GaN(0001)-(2×2):H with N adatoms, reaction B(C2H5)3(g) + H* → B(C2H5)2* + C2H6(g) (exchange with a surface group; the molecule's C atom bonds to the surface group's H atom, and the rest of the molecule stays on the surface) at a surface N adatom, slab model with a 1.05 nm² lateral cell by HSE06-D3(BJ)//r2SCAN+rVV10 (remark: not checked against measurements; a higher saddle may lie on the way) -> reaction barrier starting from an intermediate, E_act 1.68 eV, transition-state energy relative to the separated reactants -0.90 eV, reverse barrier from an intermediate 1.80 eV
bare Cu(111) surface relative to amorphous SiO2 with 4.1 OH nm⁻², initial uptake of HfI4 after the inhibitor 3-hexyne (100 Pa; a full layer wherever it stays), P_prec = 10 Pa by transition-state theory on optB88-vdW//r2SCAN+rVV10 (no better than guessing on published processes) (remark: r2SCAN+rVV10 missed its lab check on sticking probabilities; first steps on ideal surfaces, not a film's selectivity; one patch of a glass that a learned potential made; the reference surface relaxed to a lower form; the slab has a lower form; this approach missed its lab check on selectivity; uptake on Cu(111) is rough) -> orders of magnitude by which uptake on Cu(111) is faster than on SiO2 at 150 °C 0.0, orders of magnitude by which uptake on Cu(111) is faster than on SiO2 at 250 °C 0.0, orders of magnitude by which uptake on Cu(111) is faster than on SiO2 at 350 °C -0.8
non-crystalline SiO2 with 4.1 surface OH groups per square nanometer, reaction O-H* + BuCHCH2 → O-(BuCHCH2·H)* (BuCHCH2 = 1-hexene), cell footprint 1.45 nm², gas pressure set to 10 Pa by transition-state theory on optB88-vdW//r2SCAN+rVV10 (remark: r2SCAN+rVV10 missed its lab check on sticking probabilities; a higher saddle may lie on the way; an unconfirmed saddle; an upper limit; from a constrained structure, not a true saddle; one patch of a glass that a learned potential made; the slab has a lower form) -> Arrhenius activation energy of the reaction from the adsorbed state at 250 °C 1.40 eV, log k (base 10, k in s⁻¹) for the surface reaction from the adsorbed state at 250 °C -0.9, log10 of the back-reaction rate constant in s⁻¹ at 250 °C -2.6, log10 of the forward turnover frequency in s⁻¹ at 250 °C, neglecting the reverse reaction -5.5
Eu-doped tetragonal (P42/nmc) HfO2 with Eu on 6.25% of cation sites and compensating vacancies on 1.56% of O sites, stress-free, Hf30Eu2O63 SQS supercell, one configuration by r2SCAN+rVV10 (remark: the tetragonal cell is distorted, and is tetragonal only on average; the cell is held, and may deform if free) -> effective polar-mode frequency 197 cm-1
gaseous MoCpH(CO), name: carbonyl(cyclopentadienyl)hydridomolybdenum by r2SCAN-D4//ωB97X-D3(BJ) (remark: not checked against measurements; a ground state's spin is unsure) -> adiabatic electron affinity 1.42 eV, VDE (anion) 1.68 eV
aqueous conversion of [Ru(C3H2O4)(H2O)4]⁺ (octahedral, doublet, ligand bound by 2 carboxyl O) to [Ru(C3H3O4)(OH)(H2O)4]⁺ (octahedral, doublet, ligand bound by 1 carboxyl O, protonated at carboxyl O), balanced by liquid water; ligand, in any protonation state: malonate by LC-ωPBE-D3(BJ)/SMD//B3LYP-D4 with no outer waters (remark: not checked against measurements) -> standard Gibbs energy change at 25 °C 17.7 kJ mol⁻¹
gaseous SnMe2Br, name: bromodimethyltin by binary-encounter-Bethe (BEB) theory on Hartree-Fock orbitals with an ωB97M-V threshold (remark: not checked against measurements) -> electron-impact ionization rate constant (Maxwellian EEDF, T_e = 2 eV) 6.6e-16 m³/s, electron-impact ionization rate constant (Maxwellian EEDF, T_e = 3 eV) 4.4e-15 m³/s, electron-impact ionization rate constant (Maxwellian EEDF, T_e = 5 eV) 2.5e-14 m³/s, electron-impact ionization rate constant (Maxwellian EEDF, T_e = 10 eV) 1.1e-13 m³/s
La-substituted m-phase Hf0.5Zr0.5O2 (P21/c) with a La cation fraction of 6.25% and a compensating O-vacancy fraction of 1.56%, epitaxial constraint: polar phase (111), biaxial strain 0%, orientation of lowest energy for this phase, 1 SQS, Hf15Zr15La2O63 by HSE06 on r2SCAN+rVV10 geometries (remark: not checked against measurements; the monoclinic phase is strongly distorted) -> highest occupied electronic level measured from that of the polar Pca2_1 film, with energies lined up at the anions -0.02 eV, CBM relative to the polar Pca21 film's CBM, anion-aligned -0.06 eV
bimolecular gas-phase insertion step SiCl2 + HfI4 → Hf(SiCl2I)I3 by ωB97X-D3(BJ) (remark: the bond is only partly broken in the product) -> product Hf-I distance for the bond that was broken 2.83 Å, MBO of the broken Hf–I bond in the product 0.69, r_Hf–Si (new bond, product geometry) 2.67 Å, Hf–Si Mayer bond order in the product (new bond) 0.67, r_Si–I (new bond, product geometry) 2.62 Å, Si–I Mayer bond order in the product (new bond) 0.74
polar orthorhombic (Pca21) Hf0.5Zr0.5O2 with Ca on 3.12% of the cation sites and compensating vacancies on 1.56% of the O sites, (111) film at -2% biaxial strain, one quasi-random Zr16Hf15CaO63 cell, lowest unconstrained path found for polarization reversal in 32 formula units by HSE06 on r2SCAN+rVV10 geometries -> calculated energy gap (at the transition state) 5.27 eV
the gas-phase dissociative ionization e⁻ + SnCl3(OMe) → SnCl2(OMe)⁺ + Cl + 2 e⁻ by ωB97M-V//ωB97X-D3(BJ) (remark: not checked against measurements) -> thermochemical threshold E_th(0 K) 11.92 eV
the reaction CH3CH2C(O)CHCHCHCH* → CH3CH2C(O)CHCHCHC* + H* on Ru(0001) by optB88-vdW//rev-vdW-DF2 (remark: not checked against measurements) -> reaction energy at infinite separation of the adsorbed species -0.27 eV